Calculated properties

Os on Hf's site in monoclinic HfO2 (P21/c) (charge +2, spin 1, about C1 symmetry, nucleus: O with 1 Os at 2.01 Å and 3 Hf at 2.19 to 2.32 Å, 2.01 Å from the atom with the most spin) was studied in r2SCAN on HSE06 geometries, where its ¹⁷O quadrupole coupling constant equals -5.69 MHz and its Voronoi spin population of the atom equals 0.074 electrons.